Simulation summary

When In2GaTeSe2 (P3m1) is calculated with r2SCAN+SOC (remark: doubtful: the gap is so narrow that the bands may be inverted), the electron band mass is 0.12 mₑ. We ran r2SCAN+rVV10 on Ra4BiP3H4 (R3m) and found that its electron band mass is 0.49 mₑ. When MgHgSi2Sb4 (I-4) is calculated with TASK (remark: doubtful), the electron band mass is 0.14 mₑ. When ScNaTe2 (P-421m) is calculated with LDA (remark: doubtful), the electron band mass is 0.53 mₑ. When Sr2In2O5 (P4/mmm) is calculated with LDA (remark: doubtful: the gap is so narrow that the bands may be inverted), the electron band mass is 0.18 mₑ. We ran AM05 on BeGeN2 (I-42d) (remark: doubtful) and found that its electron band mass is 0.38 mₑ. We ran r²SCAN on In3BP4 (P-4m2) (remark: doubtful) and found that its electron band mass is 0.26 mₑ. We ran GGA-PBEsol on Sr2LaNbO6 (C2/m) (remark: doubtful) and found that its electron band mass is 0.88 mₑ.